Simulation summary

[MS2] In3GaP2As2 [P3m1]: enthalpy of formation = -0.25 eV atom⁻¹
[DFT-LDA] Ru2Ge [Immm]: average DOS within approximately ±0.4 eV of the Fermi level = 0.971 states/eV per atom, highest zone-center phonon frequency of the computed cell = 281.6 1/cm
[DD-r²SCANH] NaRbSe [P4/nmm]: theoretical E_gap = 2.97 eV
[N12] MgZn5Te6 [P3m1]: directionally averaged hole effective mass (harmonic mean) = 0.256 mₑ
[LAK] Mg5ZnO6 [P-6m2], +1% biaxial strain in the (11-20) plane: theoretical E_gap = 3.47 eV
[TASK] MnPtO3 [R-3]: max. atomic spin moment m_s = 4.527 μB
[HSE] Ac2YTl3Te6 [C2/m], -1% biaxial strain in the (010) plane: V/N = 38.3 Å3/atom
[rVV10] cubic perovskite SrFeO3 [Pm-3m], +3% biaxial strain in the (110) plane: V/N = 12.0 Å3/atom
[vdW-DF-C09] KAuF6 [R-3]: enthalpy of formation = -1.62 eV atom⁻¹
[TASK] K2SbO3F [I4mm]: theoretical E_gap = 2.35 eV
[r²SCAN] BaMg2S3 [Immm]: V/N = 23.1 Å3/atom
[r²SCAN] HfZrAsP [P-6m2]: average DOS within approximately ±0.2 eV of the Fermi level = 0.260 states/eV per atom
[GGA-PBEsol] Cu3Sb [I4/mmm], on the lattice of Ni3Sb: ρλ perpendicular to the c-axis = 7.292 10⁻¹⁶ Ω m², ρλ product along [001] = 7.385 10⁻¹⁶ Ω m²
[DD-PBE0] Na2PbGeBr6 [R3], at 3 GPa: theoretical lowest direct bandgap = 3.443 eV
[GGA-PBEsol] LaNiSb [F-43m] (remark: without LO-TO splitting): highest Γ-point phonon frequency = 166 1/cm
[r²SCANh] Sn3GeS2Se6 [P3m1], -0.8% biaxial strain in the (0001) plane: theoretical E_gap = 0.67 eV
[PBEsol+U] CrAlCl6 [R-3]: average electron effective mass = 1.71 mₑ
[r²SCAN] InGa2As3 [C2/m]: wavenumber of the lowest-lying optical phonon at the Brillouin zone centre (negative if imaginary) = 44.35 1/cm, mean κ_lat (T = 300 K) = 15.17 W/m·K, mean phonon thermal conductivity κ_ph at 300 K, excluding phonon-isotope scattering = 15.27 W/m·K
[GGA-PBEsol] Ca2AgInSe4 [I-42m]: C33 = 48.70 GPa, C44 = 2.99 GPa, Poisson's ratio (Voigt–Reuss–Hill average) = 0.449, aggregate compressional wave velocity V_P = 3.379 km/s, transverse elastic wave velocity in the polycrystal = 1.033 km/s, elastic-constant Debye temperature T_D = 111.8 K
[DFT-LDA] ZnTl2SnSb4 [I-42m]: theoretical E_gap = 0.00 eV
[revTPSS] MgYScPt2 [I-4m2], +0.5% biaxial strain in the (001) plane: average DOS within approximately ±0.2 eV of the Fermi level = 0.716 states/eV per atom
[GGA-PBEsol] LiAlF4 [Cmmm]: enthalpy of formation = -3.35 eV atom⁻¹
[HSE] Ta10MoW [C2/m]: average DOS within approximately ±0.4 eV of the Fermi level = 0.905 states/eV per atom
[r²SCAN] W2NbVTe8 [Imm2] (remark: doubtful: it includes the strain energy of another functional's geometry): enthalpy of formation = -0.27 eV atom⁻¹